Calculated properties

| formula | symmetry | system | method | remark | net magnetic moment [μB per atom] |
|---|---|---|---|---|---|
| Mn$_2$Zn$_5$ | C2/c, monoclinic | (110) surface plane, thickness t = 8.6 Å | HISS | not the ground state | 1.2 |